## Zn₃Si (#194)
MACE-MPA-0 (machine-learned potential) results
lowest optical phonon at the zone centre (negative if imaginary): -29.08 cm⁻¹

## BiPbCsBr₆ (#149), using the CsPbBiCl₆ cell parameters
DFT-r2SCAN results
remark: without LO-TO splitting
highest zone-center phonon frequency: 160 cm-1

## AlAuTe₂ (#122)
DFT-r2SCAN results
density: 6.627 g/cm³
mean distance to the nearest neighbour: 2.668 Å
lattice constant a: 6.264 Å
lattice constant c: 12.24 Å
mean distance from the Al site to its 4 nearest neighbours: 2.644 Å

## ZrNbGe2Sb2 (P4mm), -2% biaxial strain in the (001) plane
DFT-HSE06 results
volume: 19.2 Å³/atom

## ordered HgS₀.₈Se₀.₂ (#8)
Stillinger-Weber (force field) results
bulk modulus: 65 GPa

## ordered Zn₀.₂₅Cd₀.₇₅Te (#156)
r2SCAN+D3(BJ)-ATM results
lowest optical phonon at the zone centre (negative if imaginary): 23.75 cm⁻¹

## ordered Cs₀.₅Rb₁.₅Te (#115)
DFT-PBEsol results
lowest optical phonon at the zone centre (negative if imaginary): 43.07 cm⁻¹
mean electronic relative permittivity: 3.561
long-wavelength refractive index (mean over directions): 1.887

## In₂Mg (#189)
DFT-HSE06 results
remark: doubtful
density of states within about 0.2 eV of the Fermi level: 0.469 states/eV per atom

## Al₃Cu₂CoCa₃Sr₃ (#8)
DFT-r2SCAN results
lattice constant a: 7.434 Å
lattice constant b: 12.85 Å
lattice constant c: 8.141 Å
density: 2.912 g/cm³
mean distance to the nearest neighbour: 2.800 Å
β of the conventional cell: 107.6 °

## Ni₃Ru₃WMo₂Nb₃ (#2)
SevenNet-l3i5 (machine-learned potential) results
transverse speed of sound in a polycrystal: 1.493 km/s
elastic Debye temperature: 206.5 K

## AlCuBaSi₂ (#119)
MACE-MPA-0 (machine-learned potential) results
remark: without LO-TO splitting
highest zone-center phonon frequency: 325 cm-1

## AlGa₃PAs₃ (#156), biaxially strained by -1% in the (0001) plane
DFT-PBEsol results
energy relative to the unstrained cell: 2.411 meV/atom
mean in-plane stress, positive in tension: -1.781 GPa

## Ta₂LiNaS₄ (#164), biaxially strained by -1.5% in the (0001) plane
DFT-PBEsol results
lowest optical phonon at the zone centre (negative if imaginary): 45.90 cm⁻¹

## VLiO₂ (#194)
DFT-r2SCAN results
calculated band gap: 1.03 eV

## Al₂In₂PAs₃ (#156)
DFT-PBEsol results
volume: 24.8 Å³/atom

## InPdPt (#12)
MACE-MPA-0 (machine-learned potential) results
bulk modulus: 140 GPa